Computed values

compound  system  theory  minimum C-Ru distance between adsorbate C and surface Ru [Å]  minimum H-Ru distance between adsorbate H and surface Ru [Å]  largest change in C–H bond distance upon adsorption [Å]
CH2(ads) on clean Ru(0001)  molecular adsorbate, areal density 0.99 nm⁻²  r2SCAN+rVV10  2.06  1.80  0.135